Calculated properties

Task: estimate the HISS result for a Ga dangling bond (backed by three N) with Si in place of the Ga near the interface of SiO2 on the polar faces of Al0.25Ga0.75N (site in Al₀.₂₅Ga₀.₇₅N, distance to interface 1 = 0.6 Å, Al₀.₂₅Ga₀.₇₅N(0001) metal face next to SiO₂) (remark: one site in one model; its depth differs with its charge; the same calculation in HSE06 missed its lab check).
Answer: defect transition level (+2/+1) above E_V of Al₀.₂₅Ga₀.₇₅N 2.71 eV

Q: What does TASK give for oxygen vacancy near the interface of (0001)-oriented Al₀.₂₅Ga₀.₇₅N with Al₂O₃ (1.1 Å deep in a-Al₂O₃ on N-face Al₀.₂₅Ga₀.₇₅N (0001̄), interface 2) (remark: one site in one model; a metastable level in HSE06; a nearby site is lower; a lower state of another sort isn't counted; the defect moves or rebonds away from this site; a lower structure may be missing; the same calculation in HSE06 missed its lab check)?
A: The defect transition level (+2/+1) above E_V of Al₀.₂₅Ga₀.₇₅N is 1.03 eV.

Task: estimate the r2SCAN meta-GGA result for an N vacancy near the interface of Si3N4 on the polar faces of Al0.25Ga0.75N (1.8 Å into the amorphous Si3N4 from interface 2, the N face, (000-1), of Al0.25Ga0.75N against Si3N4, at a site bonded to 3 Si) (remark: one site in one model; the same calculation in HSE06 missed its lab check).
Answer: defect transition level (+2/+1) above E_V of Al₀.₂₅Ga₀.₇₅N 1.33 eV